At the DFT (r2SCAN) level, an ordered substitutional alloy with Ge occupying 1/8 of the Al sites in aluminum nitride (No. 186) (wurtzite structure, neutral Al7GeN8 cell of symmetry P3m1, in tension along [0001], other stresses relaxed) (remark: run without spin, though a magnetic state lies lower at the highest stress) shows a Ge-N bond length (most elongated bond of this type) under a tensile strain of 12.5% of 2.831 Å, a Ge-N bond length (most elongated bond of this type) under a tensile strain of 13.8% of 2.944 Å, a Ge-N bond length (most elongated bond of this type) under a tensile strain of 14.4% of 3.041 Å and a Ge-N bond length (most elongated bond of this type) under a tensile strain of 14.7% of 3.679 Å.